Simulation summary

formula & symmetry & functional & valence spin splitting [meV] & valence spin splitting coefficient α [eV Å] & conduction spin splitting [meV] & conduction spin splitting coefficient α [eV Å] \\
\hline
CsInSn2F8 & P-1 & r2SCAN + SOC & 0.00 & 0.00 & 0.00 & 0.00 \\